NiAs-type platinum monobismuthide / AM05 / formation energy from the elements: -0.25 eV per atom
Ti3Ru2Ga3 in P-62m / optPBE-vdW / formation energy from the elements: -0.47 eV per atom
Li3CuF6 in R3 / HSE06 / formation energy from the elements: -2.48 eV per atom
NbFe2Pd8 in C2/m / HSE06 (remark: doubtful: it includes the strain energy of another functional's geometry) / formation energy from the elements: -0.40 eV per atom
AuSnCo6In4 in P3m1 / vdW-DF2 (remark: doubtful: it includes the strain energy of another functional's geometry) / formation energy from the elements: 0.33 eV per atom
TiPtNiCd in I-4m2 / GGA-PBEsol / formation energy from the elements: -0.45 eV per atom
HfZr2C2 in P3m1 / r²SCAN (remark: doubtful: it includes the strain energy of another functional's geometry) / formation energy from the elements: -0.89 eV per atom
ZrCuGe in P4/nmm / N12 / formation energy from the elements: -0.73 eV per atom
MoNbCN in P4/mmm / PET-OMat-S (machine-learned potential) / formation energy from the elements: -0.34 eV per atom
CrTiBr5 in Immm / GGA-PBEsol / formation energy from the elements: -0.89 eV per atom
ScHfP2 in P4/mmm / HSE06 (remark: doubtful: it includes the strain energy of another functional's geometry) / formation energy from the elements: -1.57 eV per atom
RuPt4NiAl4 in Amm2 / LDA (remark: doubtful: it includes the strain energy of another functional's geometry) / formation energy from the elements: -0.57 eV per atom
copper aluminum selenide (CuAlSe2) in R3m / MACE-MPA-0 (machine-learned potential) / formation energy from the elements: -0.56 eV per atom
TaNbPdS6 in Cm / r²SCAN (remark: doubtful: it includes the strain energy of another functional's geometry) / formation energy from the elements: -0.99 eV per atom
Ta3NbW2Co2 in Pmm2 / MS-B86bl (remark: doubtful: it includes the strain energy of another functional's geometry) / formation energy from the elements: -0.06 eV per atom
LiScPdNi in F-43m / r²SCAN / formation energy from the elements: -0.44 eV per atom
MgHf2Ni9 in P4/mmm / BEEF-vdW (remark: doubtful: it includes the strain energy of another functional's geometry) / formation energy from the elements: -0.37 eV per atom
BaSrIn2Al2Te8 in P422 / HSE06 / formation energy from the elements: -0.98 eV per atom
magnesium indium selenide (MgIn2Se4) in P-42m / MACE-MPA-0+D3(BJ) (machine-learned potential) / formation energy from the elements: -0.75 eV per atom
Ag8In3Sn in R3m / r2SCAN+SOC / formation energy from the elements: 0.06 eV per atom
Cu2CdSiSe4 in Pmn21 / r2SCAN+D4 (remark: doubtful: it includes the strain energy of another functional's geometry) / formation energy from the elements: -0.46 eV per atom
GaAl7As8 in Pmm2 / r²SCAN / formation energy from the elements: -0.61 eV per atom
Hf2VWC4 in C2/m / GGA-PBEsol / formation energy from the elements: -0.63 eV per atom
CaMnAu2 in Fm-3m / WC / formation energy from the elements: -0.26 eV per atom